DFT (PBEsol) predicts that the band of the umbrella of SiH3 bonded to Si (2 modes per cell) at the reacting site after the step Si2H6(g) → SiH3* + SiH3* (at an adatom and the nearest rest atom (bare Si and bare Si)) on clean Si(111)-2×2 with adatoms (1.5 nm² cell) (remark: the product may have lower forms) has a harmonic wavenumber (intensity-weighted mean) of 807 cm-1.
DFT (PBEsol) gives the band of the antisymmetric Si-H stretch of SiH2 bonded to I and O (one mode per cell) at the reacting site before the step O-SiH2I* + H2O → O-SiH2(OH)* + HI (earlier: SiH2I2 binds at O-H and loses I as HI) on α-cristobalite SiO2(101) with 4.9 single silanols per nm² (1.6 nm² cell) (remark: such values missed their lab check in r2SCAN+rVV10) a harmonic wavenumber of 2203 cm-1.